r²SCAN+U+rVV10 run on orthorhombic cesium gallium titanium bromide Cs2GaTiBr6 (Immm) finished: electron DOS mass m_de = 5.5 m_0, 300 K effective density of conduction-band states N_C = 3.2e+20 cm^-3, energy difference from the first conduction band to the next with the same spin = 0.07 eV, valence-band hole effective mass = 5.6 m_0, m_h* (DOS) = 5.8 m_0, VB effective density of states at 300 K = 3.5e+20 cm^-3
r²SCAN+rVV10 run on monoclinic C8H24Cl2N2Si4 (P2_1/c) finished: m_h at 4° to [100] = 3.4 m_0, hole effective mass at 4° from the c* axis = 18 m_0, hole effective mass along [010] = 22 m_0
r²SCAN+U run on tetragonal cobalt manganese chromium oxide CoMnCrO4 (P4_122) finished: computed lowest direct bandgap = 2.10 eV
r²SCAN+U+rVV10 run on monoclinic cesium silver cobalt chloride CsAgCoCl4 (P2_1/m) finished: Cs 5p PDOS per atom integrated over occupied states = 6.0, VBM-referenced center of mass of the occupied Cs 5p partial DOS = -6.93 eV, Ag 4d PDOS per atom integrated over occupied states = 9.9, VBM-referenced center of mass of the occupied Ag 4d partial DOS = -1.61 eV, Co 3d PDOS per atom integrated over occupied states = 7.2, VBM-referenced center of mass of the occupied Co 3d partial DOS = -3.25 eV
r2SCAN run on chloromenite (Cu9O2(SeO3)4Cl6) finished: magnetic moment = 0.00 μB per atom
r2SCAN run on tetragonal cerium rhenium silicide Ce2Re3Si5 (P4/mnc) finished: Ce 5d PDOS per atom integrated over occupied states = 2.6, band center ε_5d − E_F of occupied Ce states = -2.99 eV, Ce 4f PDOS per atom integrated over occupied states = 1.1, band center ε_4f − E_F of occupied Ce states = -0.67 eV, Re 5d PDOS per atom integrated over occupied states = 6.2, band center ε_5d − E_F of occupied Re states = -2.73 eV
r2SCAN run on orthorhombic Ba-Au-Ga compound BaAu2Ga (Pnma) finished: electric field gradient V_zz at Ba = 7.61 ×10²¹ V/m², Ba-site field-gradient asymmetry parameter = 0.91, magnitude of the Ba quadrupole coupling constant = 43.5 MHz, highest NQR transition frequency for Ba = 24.5 MHz, electric field gradient V_zz at Ga = 6.07 ×10²¹ V/m², Ga-site field-gradient asymmetry parameter = 0.22
r²SCAN+rVV10 run on rhombohedral lithium lead tin bromide Li2PbSnBr6 (R3) finished: average Bader volume of Li = 3.9 Å^3, average Bader volume of Pb = 26.7 Å^3, average Bader volume of Sn = 25.3 Å^3, average Bader volume of Br = 37.5 Å^3
r2SCAN run on monoclinic Mg-Pd-Pt compound MgPdPt (Pm) finished: volume-normalised absorption cross-section of a small spherical particle in water over 400–700 nm = 21 μm²/μm³, volume-normalised absorption cross-section of a small spherical particle in water over 700–1350 nm = 4.2 μm²/μm³
HSE06 run on monoclinic F2 K1 O2 (C2/m) finished: computed band gap = 2.30 eV
r2SCAN run on colinowensite (BaCuSi2O6) finished: ΔE to next VB (same spin) = 0.00 eV
r2SCAN run on orthorhombic Ca-Ru-Zn compound Ca2Ru2Zn (Immm) finished: electric field gradient V_zz at Ca = -2.92 ×10²¹ V/m², Ca-site field-gradient asymmetry parameter = 0.65, magnitude of the Ca quadrupole coupling constant = 2.88 MHz, highest NQR transition frequency for Ca = 0.589 MHz, electric field gradient V_zz at Ru = 19.9 ×10²¹ V/m², Ru-site field-gradient asymmetry parameter = 0.05